Simulation summary

- ZnTe in P6422, at 6 GPa: GLLB-SC orientationally averaged effective hole mass (harmonic average) 0.279 m_0 [lab value: ZnTe (zinc blende, F-43m) at ambient pressure: hole mass 0.6 m_e (single value)]
- Sr2SI2 in R-3m: DFT (LDA) orientationally averaged effective hole mass (harmonic average) 0.538 m_0, Hill shear modulus 14.08 GPa, E_VRH 35.76 GPa, elastic stiffness coefficient c11 52.03 GPa, elastic stiffness coefficient c12 15.12 GPa
- GeTiO3 in P4mm: OFR2 orientationally averaged effective hole mass (harmonic average) 0.619 m_0
- KLiTlSb in R3m: MVS orientationally averaged effective hole mass (harmonic average) 0.449 m_0
- CI3F3Ge in C2/m: r2SCAN+D3(BJ) (remark: doubtful) orientationally averaged effective hole mass (harmonic average) 1.709 m_0
- NaScSe2 in P3m1: TASK (remark: doubtful) orientationally averaged effective hole mass (harmonic average) 0.507 m_0
- Cd6S2SeTe3 in Cm: AM05 orientationally averaged effective hole mass (harmonic average) 0.166 m_0
- ordered Al0.5Ga1.5O3 in R3, +2% biaxial strain in the (0001) plane: DFT (r2SCAN) orientationally averaged effective hole mass (harmonic average) 1.641 m_0, strain energy Es 11.60 meV/atom, mean in-plane stress (negative in compression) 9.818 GPa
- BaZrO3 in I4/mcm, +2.25% shear strain between [100] and [001]: DFT (r2SCAN) (remark: doubtful) orientationally averaged effective hole mass (harmonic average) 1.397 m_0
- CdPb4S5 in I4/mmm, +2% uniaxial strain along [100], other dimensions held: DFT (r2SCAN) orientationally averaged effective hole mass (harmonic average) 0.272 m_0, strain energy Es 2.529 meV/atom, applied uniaxial stress (σ > 0 for tension) 1.669 GPa
- C4H8N3O4P in P1, at 3 GPa: DFT (LDA) (remark: doubtful) orientationally averaged effective hole mass (harmonic average) 3.447 m_0
- RbTaP2O8 in C2/m, +1.5% uniaxial strain along [001], other dimensions held: DFT (r2SCAN) (remark: doubtful) orientationally averaged effective hole mass (harmonic average) 3.674 m_0
- Cd3BiCl3 in Pm: DFT (PBEsol) (remark: doubtful: the cells may differ in a second way, such as a distortion that only some of them made, so their differences needn't come from the stated change) orientationally averaged effective hole mass (harmonic average) 0.226 m_0, Hill shear modulus 5.63 GPa, E_VRH 15.01 GPa
- SrCaY4O8 in F-43m, -2.4% biaxial strain in the (001) plane, other dimensions held: DFT (PBEsol) (remark: doubtful) orientationally averaged effective hole mass (harmonic average) 1.464 m_0
- Al4Te4BrClI2 in P1: vdW-DF2 orientationally averaged effective hole mass (harmonic average) 0.752 m_0
- K2NaTa3O9 in P-3m1: TASK (remark: doubtful) orientationally averaged effective hole mass (harmonic average) 1.522 m_0
- ordered Si0.125Ge0.875 in P-4m2, at 1.5 GPa: DFT (r2SCAN) orientationally averaged effective hole mass (harmonic average) 0.094 m_0
- AlB2N3 in Cm, at 1.5 GPa: DFT (LDA) (remark: doubtful) orientationally averaged effective hole mass (harmonic average) 1.062 m_0
- CBrN in Imm2: rVV10 orientationally averaged effective hole mass (harmonic average) 1.379 m_0
- BAl4P4As in R3m: DFT (PBEsol) orientationally averaged effective hole mass (harmonic average) 0.329 m_0
- Pb3Ti2O5F4 in I4/mmm, at 16 GPa: DFT (r2SCAN) orientationally averaged effective hole mass (harmonic average) 0.796 m_0
- Hg2SiTe4 in I-42m: SG4 orientationally averaged effective hole mass (harmonic average) 0.157 m_0, Hill shear modulus 12.27 GPa, E_VRH 31.51 GPa, elastic stiffness coefficient c11 40.11 GPa, elastic stiffness coefficient c12 12.81 GPa
- Mg2HgSe2Te in Cmc21: LMBJ orientationally averaged effective hole mass (harmonic average) 0.681 m_0
- C6H4BCl3N2S in C2/m: HSE06+D3(BJ) (remark: doubtful) orientationally averaged effective hole mass (harmonic average) 2.443 m_0
- Ga2Te5 in I4/m, +1.12% shear strain between [001] and [100]: AM05 (remark: doubtful) orientationally averaged effective hole mass (harmonic average) 0.304 m_0
- C4H10Se in P1: optB88-vdW orientationally averaged effective hole mass (harmonic average) 5.030 m_0
- PbPtO3 in Cmcm, on the lattice of BaPtO3: DFT (r2SCAN) orientationally averaged effective hole mass (harmonic average) 0.849 m_0, Hill shear modulus 41.27 GPa, E_VRH 105.6 GPa, ν_VRH 0.279, longitudinal sound speed in the polycrystalline material 3.524 km/s
- MgAlInSiO6 in R3: DFT (PBEsol) orientationally averaged effective hole mass (harmonic average) 2.035 m_0
- Mg2VO3 in Immm, +1% uniaxial strain along [010]: DFT (PBEsol) orientationally averaged effective hole mass (harmonic average) 2.006 m_0, maximum site-projected spin moment 2.306 μB, strain energy Es 0.823 meV/atom, applied uniaxial stress (σ > 0 for tension) 3.054 GPa
- Li3Cu3P2S8 in P1: DFT (PBEsol) (remark: doubtful) orientationally averaged effective hole mass (harmonic average) 0.756 m_0
- Ca3Ga3Si2SbO14 in P321, +3% biaxial strain in the (0001) plane, other dimensions held: DFT (r2SCAN) (remark: doubtful) orientationally averaged effective hole mass (harmonic average) 3.742 m_0
- Ga2AlB2P5 in R3m, +1% uniaxial strain along [0001]: DFT (r2SCAN) orientationally averaged effective hole mass (harmonic average) 0.316 m_0, strain energy Es 1.255 meV/atom, applied uniaxial stress (σ > 0 for tension) 2.432 GPa